Relaxed structures from a DFT study of a vacancy of Zn next to a vacancy of Zn in ZnSe (F-43m)

They can include metastable forms and reference structures, such as a clean host or a free molecule. Learned potentials proposed many of the starting structures, and made any amorphous part.

A periodic cell (Se128Zn126, charge -4), relaxed in DD-r2SCAN (15.6% exact exchange):
254
Lattice="-11.328 11.328 11.328 11.328 -11.328 11.328 11.328 11.328 -11.328" pbc="T T T"
Se 9.914 9.92 -9.907
Zn 11.306 8.521 -8.522
Se 9.912 7.082 -7.079
Se 7.084 9.92 -7.077
Se 12.737 9.914 -7.081
Se 9.89 12.74 -7.101
Zn 11.324 5.673 -5.667
Zn 8.469 8.521 -5.685
Zn 14.148 8.505 -5.67
Zn 11.286 11.364 -5.705
Zn 16.985 5.662 -5.637
Se 4.253 9.915 -4.253
Se 9.91 9.914 -4.254
Se 7.079 12.745 -4.277
Se 4.243 4.249 -4.244
Se 15.577 4.242 -4.238
Se 7.08 7.076 -4.244
Se 12.742 7.081 -4.249
Zn 8.474 11.347 -2.871
Zn 5.667 14.158 -2.886
Zn 5.651 2.827 -2.827
Zn 11.347 2.841 -2.82
Zn 8.493 5.665 -2.831
Zn 14.174 5.666 -2.817
Zn 5.65 8.501 -2.843
Zn 11.321 8.505 -2.843
Zn 17.049 2.892 -2.723
Se 4.236 1.418 -1.412
Se 9.919 1.415 -1.411
Se 15.596 1.412 -1.395
Se 7.078 4.244 -1.412
Se 12.753 4.242 -1.414
Se 4.245 7.077 -1.417
Se 9.912 7.08 -1.416
Se 7.081 9.914 -1.422
Se 4.251 12.746 -1.427
Se 9.907 12.743 -1.423
Se 1.419 15.577 -1.42
Se 7.078 15.574 -1.427
Se 4.246 18.405 -1.418
Se 1.41 21.243 -1.41
Zn 22.562 0.062 -0.062
Zn 5.652 0.005 0
Zn 11.367 0.019 0.022
Zn 2.777 2.83 0.003
Zn 8.508 2.834 0.004
Zn 16.99 5.526 -0.001
Zn 5.65 5.661 0.004
Zn 11.354 5.662 -0.006
Zn 2.823 8.49 0.006
Zn 8.494 8.499 -0.006
Zn 14.166 8.474 -0.01
Zn -0.005 11.312 0.004
Zn 5.663 11.333 -0.011
Zn 11.322 11.33 -0.007
Zn 2.836 14.155 -0.012
Zn 2.82 19.829 -0.013
Zn 17.139 0.124 0.148
Zn 14.268 2.892 0.058
Zn -0.08 5.597 0.095
Se 4.241 -1.414 1.418
Se 9.918 -1.414 1.415
Se 15.573 -1.408 1.412
Se 1.386 1.418 1.416
Se 7.079 1.418 1.416
Se 12.773 1.418 1.416
Se 18.407 1.56 1.416
Se 4.236 4.246 1.415
Se 9.923 4.246 1.417
Se 1.419 7.086 1.414
Se 7.079 7.079 1.416
Se 12.74 7.086 1.418
Se 4.253 9.916 1.414
Se 9.906 9.916 1.418
Se 1.417 12.743 1.414
Se 7.079 12.746 1.416
Se -1.417 15.579 1.416
Se 4.251 15.572 1.415
Se 1.419 18.404 1.417
Se 15.66 4.185 1.482
Zn 19.676 0.124 2.685
Zn 14.239 5.597 2.738
Zn 5.657 -2.829 2.831
Zn 11.338 -2.827 2.845
Zn 16.989 -2.778 2.835
Zn 2.792 0.019 2.811
Zn 8.507 0.005 2.833
Zn 5.651 2.835 2.828
Zn 11.382 2.83 2.829
Zn -0.11 2.892 2.775
Zn -2.831 5.526 2.834
Zn 2.805 5.662 2.838
Zn 8.509 5.661 2.828
Zn -0.007 8.474 2.842
Zn 5.665 8.499 2.839
Zn 11.336 8.49 2.827
Zn -2.833 11.306 2.832
Zn 2.837 11.33 2.84
Zn 8.496 11.333 2.844
Zn -0.001 14.161 2.831
Zn 5.667 14.162 2.845
Zn 2.832 16.993 2.83
Zn 14.253 0.062 2.895
Se 4.247 -4.248 4.249
Se 15.574 -4.245 4.25
Se 7.081 -1.412 4.243
Se 12.749 -1.413 4.243
Se 4.24 1.415 4.244
Se 9.923 1.418 4.245
Se 15.661 1.502 4.163
Se 1.406 4.243 4.246
Se 7.081 4.244 4.244
Se 12.77 4.249 4.244
Se 18.341 4.185 4.164
Se -1.422 7.079 4.243
Se 4.247 7.08 4.249
Se 9.914 7.077 4.25
Se 15.578 7.059 4.245
Se 1.419 9.915 4.249
Se -1.418 12.741 4.247
Se -4.249 15.579 4.248
Se 1.416 15.573 4.248
Se 9.913 -4.251 4.251
Se 7.078 9.914 4.255
Se 12.744 9.909 4.25
Se 4.252 12.743 4.256
Se 9.908 12.746 4.26
Zn 16.929 0.062 5.571
Zn 14.233 2.747 5.591
Zn -2.89 2.892 5.555
Zn -5.57 5.597 5.585
Zn 11.36 5.644 5.642
Zn -0.015 5.666 5.649
Zn 14.182 8.466 5.641
Zn 11.305 -5.684 5.697
Zn 16.981 -5.656 5.666
Zn 8.49 -2.838 5.672
Zn 14.153 -2.823 5.671
Zn 5.656 0.002 5.659
Zn 11.346 -0.008 5.666
Zn 2.812 2.842 5.653
Zn 8.508 2.827 5.66
Zn 5.665 5.665 5.664
Zn -2.822 8.474 5.658
Zn 2.838 8.505 5.676
Zn 8.508 8.501 5.675
Zn -5.661 11.312 5.659
Zn 0.008 11.33 5.673
Zn 5.685 11.347 5.703
Zn 11.329 11.32 5.682
Zn -2.834 14.161 5.664
Zn 2.843 14.169 5.684
Zn 8.492 14.158 5.719
Se 9.907 -7.079 7.107
Se 12.74 -4.251 7.084
Se 7.081 -4.242 7.077
Se 4.247 -1.413 7.077
Se 9.913 -1.419 7.081
Se 1.411 1.414 7.076
Se 7.082 1.415 7.079
Se 12.743 1.42 7.081
Se -1.419 4.242 7.071
Se 4.247 4.245 7.08
Se 9.916 4.249 7.077
Se 15.58 4.249 7.053
Se -4.251 7.086 7.084
Se 1.416 7.081 7.081
Se 7.079 7.076 7.076
Se 12.747 7.077 7.077
Se -1.416 9.915 7.083
Se 4.249 9.914 7.087
Se 9.906 9.915 7.086
Se -4.251 12.743 7.082
Se 1.42 12.742 7.085
Se 7.079 12.745 7.11
Se -1.416 15.573 7.08
Zn 14.127 -5.684 8.519
Zn 5.653 -2.854 8.503
Zn 11.304 -2.861 8.519
Zn 2.823 0.002 8.488
Zn 8.492 -0.016 8.501
Zn 14.157 -0.008 8.478
Zn -0.012 2.841 8.476
Zn 5.665 2.833 8.497
Zn 11.335 2.824 8.489
Zn 14.182 5.644 8.464
Zn -2.827 5.662 8.47
Zn 2.834 5.673 8.499
Zn 8.505 5.672 8.495
Zn -5.659 8.49 8.488
Zn 0.011 8.505 8.503
Zn 5.69 8.521 8.518
Zn 11.334 8.505 8.49
Zn -2.825 11.33 8.502
Zn 2.873 11.364 8.538
Zn 8.401 -5.731 8.575
Zn 8.558 11.389 8.589
Se 12.717 -7.079 9.917
Se 9.908 -4.269 9.915
Se 4.252 -4.249 9.917
Se 1.412 -1.413 9.911
Se 7.082 -1.426 9.915
Se 12.742 -1.419 9.91
Se 4.249 1.413 9.914
Se 9.91 1.414 9.914
Se 1.415 4.245 9.912
Se 7.08 4.251 9.913
Se -1.416 7.08 9.912
Se 4.246 7.082 9.911
Se 9.913 7.083 9.911
Se -4.25 9.916 9.917
Se 1.422 9.914 9.913
Se 7.075 9.92 9.91
Se 9.826 -9.826 9.997
Se 7.145 -7.143 9.997
Zn 8.479 -2.896 11.344
Zn 5.663 -0.022 11.328
Zn -2.837 2.835 11.316
Zn 2.832 2.833 11.33
Zn 8.495 2.831 11.329
Zn -5.661 5.661 11.315
Zn -0.001 5.665 11.33
Zn 5.669 5.686 11.334
Zn 11.329 5.672 11.318
Zn -2.826 8.499 11.33
Zn 8.498 8.55 11.326
Zn 2.853 8.521 11.355
Se 9.827 -7.143 12.678
Se 7.079 -4.284 12.744
Se 4.25 -1.427 12.747
Se 9.909 -1.427 12.742
Se 1.414 1.415 12.746
Se 7.079 1.411 12.744
Se -1.42 4.244 12.746
Se 4.248 4.251 12.745
Se -4.249 7.079 12.744
Se 1.412 7.076 12.743
Se 7.079 7.093 12.744
Zn 5.679 -2.896 14.144
Zn 2.836 -0.016 14.157
Zn -0.005 2.827 14.173
Zn 5.664 2.831 14.16
Zn -2.837 5.66 14.173
Zn 2.83 5.672 14.17
Zn 8.489 5.686 14.154
Se 7.077 -1.426 15.574
Se 4.249 1.414 15.574
Se -4.248 4.246 15.588
Se 1.412 4.249 15.58
Zn 2.824 2.824 16.999
Se 4.245 -1.419 18.407
Se 1.416 1.42 18.408
Zn 2.813 -0.008 19.822
Zn -0.074 2.747 19.897

A periodic cell (Se128Zn126, charge -3, net moment 1 μB), relaxed in r2SCAN:
254
Lattice="-11.3332 11.3332 11.3332 11.3332 -11.3332 11.3332 11.3332 11.3332 -11.3332" pbc="T T T"
Se 9.917 9.92 -9.916
Zn 11.335 8.501 -8.499
Zn 8.497 11.344 -8.496
Se 9.918 7.085 -7.084
Se 15.579 7.082 -7.079
Zn 8.496 8.502 -5.668
Zn 14.164 8.495 -5.661
Se 7.082 7.083 -4.251
Se 7.089 12.757 -4.251
Se 12.75 7.078 -4.246
Se 9.917 9.918 -4.249
Zn 8.498 5.644 -2.837
Zn 14.149 5.638 -2.813
Zn 5.664 8.501 -2.837
Zn 11.329 8.49 -2.83
Zn 8.503 11.345 -2.83
Zn 5.674 14.178 -2.829
Zn 2.847 17.004 -2.832
Se 4.258 1.414 -1.413
Se 15.569 1.415 -1.416
Se 7.082 4.246 -1.414
Se 12.748 4.223 -1.419
Se 18.414 4.247 -1.416
Se 1.418 4.252 -1.413
Se 4.248 7.085 -1.414
Se 9.917 7.072 -1.416
Se 15.582 7.079 -1.416
Se 7.085 9.917 -1.417
Se 12.747 9.917 -1.417
Se 4.248 12.748 -1.419
Se 1.418 15.581 -1.42
Zn 8.566 2.747 -0.095
Zn 0.007 0.004 0.004
Zn 16.97 0 0
Zn 2.847 2.829 -0.001
Zn 11.335 5.621 -0.004
Zn 0.004 5.671 0.01
Zn 5.674 5.655 -0.004
Zn 16.998 5.662 0.011
Zn 2.829 8.498 0.008
Zn 8.503 8.488 -0.003
Zn 14.162 8.492 0.002
Zn -0.004 11.33 0.01
Zn 5.664 11.332 0.004
Zn 2.831 14.161 0.006
Zn 0.002 16.999 -0.001
Zn 14.11 2.772 0.067
Se 12.688 1.293 1.293
Se 4.258 -1.413 1.414
Se 15.569 -1.416 1.415
Se 1.416 1.425 1.425
Se 7.106 1.41 1.41
Se 18.412 1.417 1.418
Se 4.252 4.249 1.422
Se 9.919 4.215 1.402
Se 15.584 4.245 1.413
Se -1.417 4.256 1.426
Se 1.415 7.086 1.428
Se 7.089 7.076 1.418
Se 12.748 7.072 1.413
Se -1.416 9.916 1.428
Se 4.249 9.916 1.421
Se 9.917 9.915 1.416
Se 1.417 12.745 1.422
Se 7.082 12.75 1.418
Se -1.415 15.584 1.415
Se 4.246 15.579 1.418
Se 1.42 18.417 1.416
Zn 8.566 -0.095 2.748
Zn 11.399 2.73 2.73
Zn 2.847 -0.001 2.829
Zn 14.11 0.067 2.772
Zn 5.695 2.808 2.809
Zn 16.996 2.843 2.843
Zn 8.523 5.63 2.809
Zn 2.836 5.663 2.85
Zn 14.169 5.65 2.837
Zn 5.665 8.489 2.837
Zn 11.337 8.489 2.829
Zn 8.496 11.331 2.835
Zn -0.009 14.157 2.847
Zn 5.659 14.162 2.842
Zn 2.831 16.991 2.842
Zn 0.011 2.856 2.856
Zn -2.81 5.691 2.87
Zn 0.002 8.504 2.878
Zn -2.835 11.337 2.856
Zn 2.816 11.313 2.862
Se 7.082 -1.414 4.246
Se 12.748 -1.419 4.223
Se 18.414 -1.416 4.247
Se 4.252 1.422 4.249
Se 9.919 1.402 4.215
Se 15.584 1.412 4.246
Se 7.089 4.244 4.244
Se 12.738 4.222 4.222
Se 9.916 7.074 4.244
Se 1.418 -1.413 4.252
Se -1.417 1.426 4.256
Se -4.245 4.256 4.256
Se 1.405 4.278 4.279
Se -1.414 7.098 4.285
Se 4.251 7.087 4.255
Se 15.585 7.078 4.251
Se -4.252 9.914 4.254
Se 1.415 9.918 4.277
Se 7.081 9.916 4.253
Se 4.245 12.748 4.256
Se -1.415 12.751 4.256
Se 1.417 15.577 4.256
Se 7.08 15.581 4.252
Zn 8.498 -2.838 5.644
Zn 14.149 -2.813 5.638
Zn 11.335 -0.004 5.622
Zn 8.523 2.809 5.63
Zn 11.344 5.644 5.645
Zn 0.004 0.01 5.671
Zn 5.674 -0.005 5.655
Zn 16.998 0.011 5.663
Zn 2.836 2.85 5.663
Zn 14.169 2.837 5.65
Zn -2.81 2.87 5.691
Zn -5.638 5.691 5.691
Zn 5.663 5.657 5.657
Zn 2.778 8.434 5.728
Zn 8.497 8.489 5.663
Zn -5.651 11.342 5.673
Zn 5.646 11.321 5.684
Zn 2.804 14.133 5.7
Zn -2.841 14.154 5.679
Zn 8.494 14.165 5.668
Zn -0.009 16.986 5.676
Zn 5.659 16.991 5.672
Zn 0.065 5.771 5.771
Zn -2.768 8.595 5.752
Zn -0.074 11.277 5.752
Se 9.918 -7.084 7.085
Se 15.579 -7.08 7.082
Se 7.082 -4.251 7.083
Se 12.75 -4.246 7.078
Se 4.248 -1.414 7.085
Se 9.917 -1.416 7.072
Se 15.582 -1.416 7.079
Se 1.415 1.428 7.087
Se 7.089 1.418 7.077
Se 12.748 1.413 7.072
Se 9.916 4.244 7.074
Se -1.414 4.285 7.099
Se 4.251 4.254 7.088
Se 15.585 4.251 7.078
Se -4.227 7.09 7.09
Se 7.079 7.082 7.082
Se 12.75 7.075 7.075
Se -7.075 9.913 7.086
Se 4.237 9.915 7.085
Se 9.917 9.913 7.082
Se -4.252 12.746 7.087
Se 1.408 12.733 7.099
Se 7.082 12.748 7.085
Se -1.415 15.577 7.082
Se 4.245 15.577 7.085
Se 1.356 7.207 7.207
Se -1.344 9.858 7.177
Zn 2.778 5.728 8.434
Zn 11.335 -8.499 8.501
Zn 8.496 -5.668 8.502
Zn 14.164 -5.661 8.495
Zn 5.664 -2.837 8.501
Zn 11.329 -2.83 8.49
Zn 2.829 0.008 8.498
Zn 8.503 -0.004 8.488
Zn 14.162 0.002 8.492
Zn 5.665 2.837 8.489
Zn 11.337 2.829 8.49
Zn 0.002 2.878 8.504
Zn 8.497 5.663 8.489
Zn -5.61 8.518 8.518
Zn 5.637 8.5 8.5
Zn 11.34 8.496 8.496
Zn -8.481 11.333 8.5
Zn -2.714 11.342 8.49
Zn 8.493 11.33 8.504
Zn 5.646 14.149 8.512
Zn -5.651 14.161 8.491
Zn -2.768 5.752 8.595
Zn 2.773 11.261 8.571
Zn -0.074 14.081 8.556
Se 9.917 -9.916 9.92
Se 9.917 -4.249 9.918
Se 7.085 -1.417 9.917
Se 12.747 -1.417 9.917
Se -1.416 1.428 9.916
Se 4.249 1.421 9.916
Se 9.917 1.416 9.915
Se -4.252 4.254 9.914
Se 1.415 4.277 9.919
Se 7.081 4.253 9.916
Se -7.075 7.086 9.913
Se 4.237 7.085 9.916
Se 9.917 7.082 9.913
Se -1.344 7.177 9.858
Se -9.913 9.917 9.917
Se -4.211 9.916 9.917
Se 1.31 9.914 9.914
Se 7.079 9.917 9.917
Se -1.344 12.656 9.975
Zn 8.497 -8.496 11.344
Zn 8.503 -2.83 11.345
Zn -0.005 0.01 11.33
Zn 5.664 0.004 11.332
Zn 8.496 2.835 11.332
Zn -2.835 2.856 11.338
Zn 2.816 2.862 11.313
Zn -5.651 5.672 11.342
Zn 5.646 5.684 11.321
Zn -0.074 5.752 11.277
Zn -8.481 8.5 11.334
Zn -2.714 8.49 11.343
Zn 8.493 8.504 11.33
Zn 2.773 8.571 11.261
Zn -5.609 11.315 11.315
Se 4.248 -1.42 12.748
Se 1.417 1.422 12.746
Se 7.082 1.418 12.75
Se 4.245 4.256 12.748
Se -4.252 7.087 12.746
Se 1.408 7.099 12.734
Se 7.083 7.085 12.748
Se -1.344 9.975 12.656
Se 7.089 -4.252 12.757
Se -1.415 4.256 12.751
Zn 2.804 5.7 14.133
Zn 5.646 8.512 14.149
Zn -0.074 8.556 14.081
Zn 5.674 -2.829 14.178
Zn 2.831 0.005 14.161
Zn -0.009 2.847 14.157
Zn 5.659 2.842 14.162
Zn -2.841 5.679 14.154
Zn 8.494 5.668 14.166
Zn -5.651 8.491 14.161
Se 1.418 -1.42 15.581
Se -1.415 1.415 15.584
Se 4.246 1.418 15.579
Se 1.417 4.256 15.577
Se 7.08 4.252 15.581
Se -1.415 7.082 15.577
Se 4.245 7.085 15.577
Zn 2.847 -2.832 17.004
Zn 0.002 -0.001 16.999
Zn 2.831 2.842 16.991
Zn -0.009 5.676 16.986
Zn 5.659 5.671 16.991
Se 1.42 1.416 18.417

A periodic cell (Se128Zn126, charge -4), relaxed in r2SCAN:
254
Lattice="-11.3332 11.3332 11.3332 11.3332 -11.3332 11.3332 11.3332 11.3332 -11.3332" pbc="T T T"
Se 9.916 9.928 -9.912
Se 9.916 7.087 -7.083
Se 7.087 9.928 -7.082
Se 12.742 9.919 -7.085
Se 9.893 12.747 -7.106
Zn 11.329 5.676 -5.67
Zn 8.471 8.525 -5.689
Zn 14.153 8.509 -5.674
Zn 11.29 11.37 -5.709
Zn 16.993 5.665 -5.641
Se 12.748 7.085 -4.251
Se 4.255 9.92 -4.256
Se 9.914 9.919 -4.257
Se 7.082 12.752 -4.282
Se 9.916 4.247 -4.249
Se 15.585 4.245 -4.239
Se 4.244 4.25 -4.246
Se 7.083 7.079 -4.246
Zn 8.477 11.353 -2.873
Zn 5.669 14.164 -2.888
Zn 5.653 2.828 -2.828
Zn 11.352 2.844 -2.822
Zn 8.496 5.668 -2.833
Zn 14.179 5.67 -2.819
Zn 5.652 8.505 -2.844
Zn 11.325 8.509 -2.845
Zn 17.056 2.895 -2.725
Se 4.237 1.418 -1.413
Se 9.924 1.416 -1.412
Se 15.606 1.414 -1.393
Se 7.081 4.246 -1.412
Se 12.76 4.245 -1.413
Se 4.246 7.08 -1.418
Se 9.916 7.083 -1.417
Se 7.083 9.919 -1.424
Se 9.911 12.749 -1.425
Se 4.253 12.751 -1.429
Se 1.42 15.584 -1.422
Se 7.082 15.581 -1.429
Se 4.248 18.414 -1.42
Se 1.409 21.253 -1.411
Se 21.155 1.507 -1.323
Zn 5.655 0.005 -0.001
Zn 11.372 0.02 0.023
Zn 2.778 2.831 0.003
Zn 8.512 2.836 0.004
Zn 16.995 5.529 -0.004
Zn 5.653 5.663 0.004
Zn 11.358 5.665 -0.006
Zn 2.824 8.493 0.007
Zn 8.497 8.503 -0.007
Zn 14.172 8.479 -0.011
Zn -0.006 11.317 0.004
Zn 5.665 11.338 -0.011
Zn 11.326 11.336 -0.008
Zn 2.837 14.162 -0.012
Zn 2.822 19.838 -0.014
Zn 17.147 0.125 0.149
Zn 14.274 2.895 0.057
Zn -0.081 5.598 0.098
Se 4.242 -1.415 1.418
Se 9.923 -1.415 1.416
Se 15.582 -1.405 1.412
Se 1.384 1.419 1.417
Se 7.083 1.419 1.417
Se 12.781 1.419 1.417
Se 18.416 1.566 1.417
Se 4.237 4.248 1.416
Se 9.928 4.248 1.418
Se 1.418 7.088 1.415
Se 7.083 7.082 1.417
Se 12.748 7.088 1.418
Se 4.254 9.921 1.416
Se 9.911 9.921 1.418
Se 1.418 12.748 1.415
Se 7.083 12.752 1.417
Se -1.418 15.586 1.416
Se 4.253 15.579 1.415
Se 1.419 18.413 1.417
Se 15.674 4.181 1.486
Zn 19.684 0.125 2.685
Zn 14.246 5.598 2.736
Zn 5.659 -2.83 2.832
Zn 11.343 -2.828 2.848
Zn 16.996 -2.78 2.836
Zn 2.793 0.02 2.811
Zn 8.511 0.005 2.835
Zn 5.654 2.836 2.829
Zn 11.388 2.831 2.83
Zn -0.109 2.895 2.777
Zn -2.829 5.529 2.838
Zn 2.807 5.665 2.84
Zn 8.513 5.663 2.829
Zn -0.007 8.479 2.845
Zn 5.668 8.503 2.84
Zn 11.341 8.493 2.827
Zn -2.834 11.311 2.834
Zn 2.839 11.336 2.842
Zn 8.5 11.338 2.845
Zn -0.001 14.167 2.832
Zn 5.67 14.169 2.846
Zn 2.833 17.001 2.831
Zn -0.023 19.858 2.806
Zn 14.259 0.061 2.899
Se 7.084 -1.412 4.245
Se 12.756 -1.413 4.245
Se 4.241 1.416 4.246
Se 9.928 1.418 4.247
Se 15.676 1.507 4.156
Se 1.405 4.245 4.247
Se 7.085 4.246 4.246
Se 18.346 4.181 4.159
Se 12.779 4.25 4.245
Se -1.423 7.081 4.245
Se 15.587 7.06 4.246
Se -1.418 12.747 4.249
Se -4.252 15.586 4.25
Se 9.917 -4.253 4.254
Se 4.248 -4.25 4.25
Se 15.581 -4.247 4.252
Se 4.249 7.083 4.251
Se 9.919 7.08 4.251
Se 1.42 9.92 4.252
Se 7.082 9.919 4.257
Se 12.751 9.913 4.252
Se 4.254 12.749 4.258
Se 9.912 12.751 4.263
Se 1.416 15.581 4.25
Zn 16.934 0.061 5.574
Zn 14.242 2.745 5.591
Zn -2.891 2.895 5.558
Zn -5.569 5.598 5.586
Zn 11.367 5.645 5.643
Zn 14.19 8.469 5.642
Zn 11.309 -5.688 5.701
Zn 16.988 -5.659 5.669
Zn 8.493 -2.84 5.676
Zn 14.159 -2.825 5.674
Zn 5.658 0.003 5.661
Zn 11.35 -0.008 5.67
Zn 2.813 2.844 5.656
Zn 8.512 2.828 5.662
Zn -0.014 5.67 5.653
Zn 5.669 5.668 5.667
Zn -2.823 8.479 5.661
Zn 2.84 8.509 5.679
Zn 8.513 8.505 5.677
Zn -5.663 11.317 5.662
Zn 0.009 11.336 5.676
Zn 11.335 11.325 5.684
Zn 5.688 11.353 5.707
Zn -2.835 14.167 5.666
Zn 2.844 14.177 5.687
Zn 8.496 14.164 5.722
Se 9.91 -7.083 7.113
Se 12.745 -4.254 7.088
Se 7.084 -4.245 7.082
Se 4.248 -1.413 7.08
Se 9.918 -1.42 7.085
Se 1.411 1.415 7.078
Se 7.085 1.415 7.082
Se 12.75 1.421 7.082
Se -1.42 4.245 7.073
Se 4.249 4.247 7.083
Se 9.921 4.251 7.079
Se 15.588 4.25 7.054
Se -4.252 7.088 7.085
Se 1.418 7.085 7.085
Se 7.083 7.079 7.08
Se 12.754 7.08 7.079
Se -1.416 9.92 7.087
Se 4.252 9.919 7.091
Se 9.911 9.92 7.09
Se -4.253 12.748 7.085
Se 1.421 12.748 7.089
Se 7.083 12.752 7.116
Zn 14.132 -5.688 8.524
Zn 5.655 -2.854 8.506
Zn 11.308 -2.864 8.525
Zn 2.823 0.003 8.491
Zn 8.495 -0.017 8.505
Zn 14.163 -0.008 8.483
Zn -0.012 2.844 8.481
Zn 5.667 2.834 8.501
Zn 11.34 2.824 8.492
Zn 14.19 5.645 8.466
Zn -2.827 5.665 8.475
Zn 2.837 5.676 8.504
Zn 8.51 5.674 8.498
Zn -5.661 8.493 8.492
Zn 0.012 8.509 8.508
Zn 5.694 8.525 8.523
Zn 11.34 8.508 8.493
Zn -2.826 11.336 8.506
Zn 2.875 11.37 8.543
Zn 8.401 -5.735 8.581
Zn 8.565 11.394 8.593
Se 12.719 -7.083 9.922
Se 4.255 -4.252 9.922
Se 9.912 -4.273 9.921
Se 1.413 -1.413 9.915
Se 7.085 -1.428 9.92
Se 12.748 -1.42 9.915
Se 4.251 1.414 9.918
Se 9.914 1.414 9.918
Se 1.416 4.248 9.917
Se 7.084 4.253 9.918
Se -1.416 7.083 9.917
Se 4.249 7.087 9.917
Se 9.917 7.087 9.916
Se -4.252 9.921 9.922
Se 1.424 9.919 9.919
Se 7.078 9.928 9.916
Se 7.152 -7.153 10.008
Zn 5.666 -0.022 11.333
Zn -2.838 2.836 11.321
Zn 2.833 2.834 11.335
Zn 8.499 2.832 11.334
Zn -5.663 5.663 11.32
Zn -0.001 5.668 11.336
Zn 5.672 5.688 11.34
Zn 11.335 5.674 11.323
Zn -2.827 8.503 11.336
Zn 8.502 8.553 11.331
Zn 11.239 11.394 11.268
Zn 8.482 -2.898 11.35
Zn 2.855 8.525 11.361
Se 9.824 -7.152 12.68
Se 9.913 -1.428 12.748
Se 7.083 -4.29 12.75
Se 4.252 -1.428 12.752
Se 1.415 1.415 12.752
Se 7.083 1.411 12.75
Se -1.421 4.246 12.752
Se 4.25 4.253 12.751
Se -4.251 7.082 12.75
Se 1.413 7.079 12.75
Se 7.083 7.097 12.75
Zn 5.683 -2.898 14.15
Zn 2.838 -0.017 14.163
Zn -0.005 2.828 14.179
Zn 5.666 2.832 14.166
Zn -2.838 5.663 14.18
Zn 2.831 5.674 14.178
Zn 8.493 5.688 14.161
Se 7.08 -1.428 15.58
Se 4.251 1.414 15.582
Se -4.25 4.248 15.596
Se 1.412 4.251 15.589
Zn 2.825 2.824 17.008
Se 4.248 -1.42 18.415
Se 1.415 1.421 18.418
Zn 2.815 -0.009 19.83
Zn -0.076 2.745 19.909
